Computed values

## triclinic C<sub>8</sub>H<sub>14</sub>O<sub>2</sub>N<sub>2</sub> (P-1)
r²SCAN+rVV10 results
E<sub>f</sub>: -0.32 eV atom⁻¹

## La2FeIrSi4 (Amm2)
DFT (r2SCAN) results
E<sub>f</sub>: -0.78 eV atom⁻¹

## monoclinic RbAgHgCl<sub>5</sub> (C2/c)
r²SCAN+rVV10 results
E<sub>f</sub>: -1.10 eV atom⁻¹

## orthorhombic Y<sub>2</sub>RhSn<sub>4</sub> (Amm2)
DFT (r2SCAN) results
E<sub>f</sub>: -0.65 eV atom⁻¹

## tetragonal YCo<sub>2</sub>Ga<sub>2</sub> (P4/nmm)
DFT (r2SCAN) results
E<sub>f</sub>: -0.32 eV atom⁻¹

## orthorhombic CaYCuSi<sub>3</sub> (Fmmm)
DFT (r2SCAN) results
E<sub>f</sub>: -0.67 eV atom⁻¹

## monoclinic VNi<sub>6</sub>Pt<sub>2</sub> (C2/m)
DFT (r2SCAN) results
E<sub>f</sub>: -0.19 eV atom⁻¹

## orthorhombic InGaSn<sub>2</sub>S<sub>5</sub> (Cmc2<sub>1</sub>)
r²SCAN+rVV10 results
E<sub>f</sub>: -0.66 eV atom⁻¹

## Sr3Au3Zn2 (Cmcm)
DFT (r2SCAN) results
E<sub>f</sub>: -0.65 eV atom⁻¹

## orthorhombic NiIr<sub>2</sub> (Cmcm)
DFT (r2SCAN) results
E<sub>f</sub>: 0.06 eV atom⁻¹

## orthorhombic SbP<sub>2</sub>O<sub>6</sub> (Cmcm)
DFT (r2SCAN) results
E<sub>f</sub>: -1.94 eV atom⁻¹

## cubic Sr<sub>2</sub>Pt<sub>3</sub>O<sub>9</sub> (I23)
DFT (r2SCAN) results
E<sub>f</sub>: -1.40 eV atom⁻¹